First-principles data

compound & symmetry & theory & result \\
\hline
GeAs4Te7 & P-3m1 & r2SCAN+D4 & mass per unit volume 6.26 g/cm³; formation energy with respect to competing phases 27 meV/atom \\
hexagonal InGaSe3 & P61 & DFT (r2SCAN) & magnetic moment per atom 0.00 μB/atom \\
zinc-blende gallium(III) arsenide & - & r2SCAN+rVV10 & magnetic moment per atom 0.00 μB/atom \\
triclinic Ba3Si2B6O16 & P-1 & DFT (r2SCAN) & mass per unit volume 4.22 g/cm³; formation energy with respect to competing phases -18 meV/atom; E_coh 6.60 eV per atom \\